Computed values

formula  system  theory  remark  reaction enthalpy at 298 K [kJ/mol]
gas-phase reaction Al(dmap)I2 → AlI2 + dmap  dmap: 1-dimethylamino-2-propoxide  r²SCAN+rVV10//PBE0-D3(BJ)  not checked against measurements  532.6